r2SCAN+rVV10 run on HfSnTe3S (Pm) finished: density of states within about 0.4 eV of the Fermi level = 0.249 states/eV per atom